{"formula": "O on B's site beside O on N's site in free-standing monolayer h-BN", "xc": "rev-vdW-DF2", "most stable charge state for EF at midgap [e]": 0.00}
{"formula": "single Cl atom adsorbed on a free-standing 2H-WS2 monolayer at +2% biaxial strain", "xc": "HSE06 hybrid DFT", "most stable charge state for EF at midgap [e]": 0.00, "maximum stable charge state [e]": 1, "lowest stable charge state [e]": -1}